With r²SCAN, we obtain for substitutional zirconium on the silicon site adjacent to lithium at an interstitial site in α-quartz silicon(IV) oxide (P3221) (most favourable atomic arrangement for each defect charge) (remark: not checked against measurements) a lowest principal value of the elastic dipole (positive if it expands the crystal) (charge +1, Fermi level at the valence band top) of 0.7 eV, a middle principal value of the elastic dipole (positive if it expands the crystal) (charge +1, Fermi level at the valence band top) of 2.8 eV and a highest principal value of the elastic dipole (positive if it expands the crystal) (charge +1, Fermi level at the valence band top) of 12.6 eV.
Calculations on substitutional boron on the silicon site adjacent to substitutional scandium on the silicon site in 4H-carborundum (most favourable atomic arrangement for each defect charge) with r²SCAN (remark: not checked against measurements) yield a lowest principal value of the elastic dipole (positive if it expands the crystal) (charge -1, Fermi level at the valence band top) of 0.5 eV, a middle principal value of the elastic dipole (positive if it expands the crystal) (charge -1, Fermi level at the valence band top) of 4.6 eV and a highest principal value of the elastic dipole (positive if it expands the crystal) (charge -1, Fermi level at the valence band top) of 5.4 eV.
With DD-r²SCAN, we obtain for Al on Zr's site next to Cl on O's site in monoclinic ZrO2 (P21/c) (in its lowest form at each charge) (remark: the supercell may bias an open shell's anisotropy; unreliable, as a carrier is only weakly bound; not checked against measurements) a lowest principal value of the elastic dipole (positive if it expands the crystal) (charge -1, Fermi level at the valence band top) of -2.5 eV, a middle principal value of the elastic dipole (positive if it expands the crystal) (charge -1, Fermi level at the valence band top) of 8.9 eV and a highest principal value of the elastic dipole (positive if it expands the crystal) (charge -1, Fermi level at the valence band top) of 15.2 eV.
Calculations on substitutional indium on the tin site adjacent to substitutional niobium on the tin site in rutile tin(IV) oxide (P42/mnm) (most favourable atomic arrangement for each defect charge) with DD-r²SCAN (remark: not checked against measurements) yield a lowest principal value of the elastic dipole (positive if it expands the crystal) (charge 0) of 2.5 eV, a middle principal value of the elastic dipole (positive if it expands the crystal) (charge 0) of 2.6 eV and a highest principal value of the elastic dipole (positive if it expands the crystal) (charge 0) of 4.1 eV.
With DD-r²SCAN, we obtain for substitutional oxygen on the nitrogen site adjacent to substitutional zirconium on the aluminum site in aluminium nitride (AlN) (most favourable atomic arrangement for each defect charge) (remark: not checked against measurements) a lowest principal value of the elastic dipole (positive if it expands the crystal) (charge +1, Fermi level at the valence band top) of 10.4 eV, a middle principal value of the elastic dipole (positive if it expands the crystal) (charge +1, Fermi level at the valence band top) of 10.5 eV and a highest principal value of the elastic dipole (positive if it expands the crystal) (charge +1, Fermi level at the valence band top) of 12.8 eV.
Calculations on interstitial As in rhombohedral LaAlO3 (R-3c) (in the lowest form on its migration path) with GGA-PBEsol (remark: rough, as the host's stress is far from linear; not checked against measurements) yield a lowest principal value of the elastic dipole (positive if it expands the crystal) (charge +3, Fermi level at the valence band top) of 22.9 eV, a middle principal value of the elastic dipole (positive if it expands the crystal) (charge +3, Fermi level at the valence band top) of 25.4 eV and a highest principal value of the elastic dipole (positive if it expands the crystal) (charge +3, Fermi level at the valence band top) of 46.7 eV.
Calculations on substitutional silicon on the gallium site adjacent to a native nitrogen interstitial in gallium mononitride (GaN) (most favourable atomic arrangement for each defect charge) with DD-r²SCAN (remark: not checked against measurements) yield a lowest principal value of the elastic dipole (positive if it expands the crystal) (charge +1, Fermi level at the valence band top) of 4.7 eV, a middle principal value of the elastic dipole (positive if it expands the crystal) (charge +1, Fermi level at the valence band top) of 6.8 eV and a highest principal value of the elastic dipole (positive if it expands the crystal) (charge +1, Fermi level at the valence band top) of 16.5 eV.
With HSE, we obtain for iron at an interstitial site in beta-trisilicon tetranitride (P63/m) (most favourable atomic arrangement for each defect charge) (remark: the supercell may bias an open shell's anisotropy; not checked against measurements) a lowest principal value of the elastic dipole (positive if it expands the crystal) (charge +1, Fermi level at the valence band top) of 2.6 eV, a middle principal value of the elastic dipole (positive if it expands the crystal) (charge +1, Fermi level at the valence band top) of 2.6 eV and a highest principal value of the elastic dipole (positive if it expands the crystal) (charge +1, Fermi level at the valence band top) of 3.5 eV.
With r²SCAN, we obtain for zirconium at an interstitial site in sinoite (disilicon dinitride oxide) (minimum-energy geometry along the jump path) (remark: the supercell may bias an open shell's anisotropy; not checked against measurements) a lowest principal value of the elastic dipole (positive if it expands the crystal) (charge +2, Fermi level at the valence band top) of -5.4 eV, a middle principal value of the elastic dipole (positive if it expands the crystal) (charge +2, Fermi level at the valence band top) of -1.1 eV and a highest principal value of the elastic dipole (positive if it expands the crystal) (charge +2, Fermi level at the valence band top) of 5.9 eV.
With GGA-PBEsol, we obtain for carbon at an interstitial site in c-boron monoarsenide (minimum-energy geometry along the jump path) (remark: not checked against measurements) a lowest principal value of the elastic dipole (positive if it expands the crystal) (charge 0) of -2.3 eV, a middle principal value of the elastic dipole (positive if it expands the crystal) (charge 0) of 8.5 eV and a highest principal value of the elastic dipole (positive if it expands the crystal) (charge 0) of 25.1 eV.
With HSE, we obtain for substitutional fluorine on the oxygen site adjacent to substitutional strontium on the lanthanum site in hexagonal lanthanum sesquioxide (P-3m1) (most favourable atomic arrangement for each defect charge) (remark: the pair may not be bound; not checked against measurements) a lowest principal value of the elastic dipole (positive if it expands the crystal) (charge -2, Fermi level at the valence band top) of 3.2 eV, a middle principal value of the elastic dipole (positive if it expands the crystal) (charge -2, Fermi level at the valence band top) of 9.0 eV and a highest principal value of the elastic dipole (positive if it expands the crystal) (charge -2, Fermi level at the valence band top) of 9.6 eV.
With r²SCAN, we obtain for a substitutional indium impurity adjacent to iron at an interstitial site in elemental silicon (Si) (most favourable atomic arrangement for each defect charge) a lowest principal value of the elastic dipole (positive if it expands the crystal) (charge 0) of 6.4 eV, a middle principal value of the elastic dipole (positive if it expands the crystal) (charge 0) of 9.8 eV and a highest principal value of the elastic dipole (positive if it expands the crystal) (charge 0) of 10.1 eV.